First-principles data

Q: What does HSE06 give for CaS3O9 in No. 5?
A: The volume is 16.6 Å³/atom.

Q: What does r2SCAN give for Co7Ge in No. 200?
A: The density is 8.93 g/cm³, the cohesive energy is 4.51 eV/atom and the states at Fermi level is 1.095 per eV per atom.

Task: estimate the r2SCAN+rVV10 result for LaAl3Te6 in No. 12.
Answer: calculated least direct gap 1.18 eV

Q: What does r2SCAN give for ScW2Ge in No. 2?
A: The volume is 17.3 Å³/atom.

Task: estimate the r2SCAN result for Ba2CaMgSi2 in No. 26.
Answer: density 3.59 g/cm³ and cohesive energy 3.34 eV/atom

Task: estimate the r2SCAN+rVV10 result for ZrNb2O5 in No. 14.
Answer: formation energy -3.05 eV/atom

Q: What does r2SCAN+rVV10 give for BiGeSe4 in No. 15?
A: The volume is 30.4 Å³/atom.

Q: What does r2SCAN give for Mn3ReO8 (0001) in No. 164?
A: The surface energy is 0.83 J/m2.